First-principles data

r2SCAN+rVV10 run on 1,3-dimethylimidazol-2-ylidene adsorbed on Ru(0001), with a full layer of H in fcc hollows, coverage 0.99 per nm², intact (remark: at best metastable, as a reacted form is lower in r2SCAN+rVV10) finished: shortest bond from adsorbate C to surface Ru = 2.06 Å, largest change in C-N bond length on adsorption = 0.014 Å